Simulation summary

DFT-HSE06 gives interstitial O near the interface of Al2SiO5 on GaN(0001) (5.4 Å into the GaN from interface 2, the N face, (000-1), of GaN against Al2SiO5, bonded to 4 Ga at charge +2, bonded to 3 Ga at charge -2) (remark: one site in one model; includes a wider rearrangement of the stack; the defect moves or rebonds away from this site; this method missed its lab check; includes rebonding) a vertical level above valence band of GaN (charge +1 to 0) of 2.81 eV, a relaxation energy after the vertical transition (charge +1 to 0) of 1.22 eV, a vertical level above valence band of GaN (charge 0 to +1) of -0.10 eV, a relaxation energy after the vertical transition (charge 0 to +1) of 1.69 eV and a mass-weighted displacement ΔQ between the charge states (+1/0) of 11.3 amu^½ Å. DFT-PBEsol predicts that the band of the O-H stretch of hydrogen-bonded OH bonded to Si (one mode per cell) at the reacting site after the step Hf-O-H* + TiCl4 → Hf-O-TiCl3* + HCl (earlier: HfCl4 binds at O-H and loses Cl as HCl, then H2O replaces the grafted group's Cl with OH, releasing HCl (three times)) on α-cristobalite SiO2(101) with 4.9 single silanols per nm² (1.6 nm² cell) (remark: not checked against measurements; the product may have lower forms) has an infrared intensity (per cell, field normal to the surface) of 170 km/mol.